[r2SCAN+D4, averaged at 300 K] HfMoO4(SeO3) in P1: avg. mh* = 4.83 m_0
[r2SCAN+rVV10, averaged at 300 K] cubic IrAsTe in P2_13, no. 198: avg. mh* = 0.36 m_0